Simulation summary

HCl-induced splitting of Si(OH)2F-OSi(OH)3 (SiO2 model cluster) at its Si–O bond under aqueous conditions, extra explicit H2O: 3, etchant: 1 mol/L, preassociated, mechanism: associative; B3LYP-D4/C-PCM (remark: this method missed its lab check); Gibbs free energy at 25 °C of the upper point relative to the lower point (points taken from the ωB97M-V barrier) 86.4 kJ/mol
amorphous In-Ga-Zn-O (In:Ga:Zn = 1:3:2), Zn atom (bonded to 4 O at 1.94 to 2.04 Å), pristine, quenched model 2; HSE06 on r²SCAN geometries (remark: such values missed their lab check; a learned potential made the glass); electric quadrupole interaction constant C_Q(⁶⁷Zn) 16.1 MHz
gaseous Rh(MeCp)(cod), name: (1,5-cyclooctadiene)(methylcyclopentadienyl)rhodium; ωB97M-V without VV10//ωB97X-D3(BJ); dipole moment 0.37 D
amorphous HfO2 with 6.7 OH per nm², tetrakis(ethylmethylamido)hafnium adsorbed on a full inhibitor layer of (dimethylamino)trimethylsilane (bound by SiMe3(NMe2) + H* → SiC3H9* + C2H7N; 2.5 per nm²), 1.19 nm² cell; ωB97M-V//r²SCAN+rVV10 (remark: not checked against measurements; one patch of a glass that a learned potential made); adsorption energy for molecular (undissociated) adsorption, negative if favorable -1.13 eV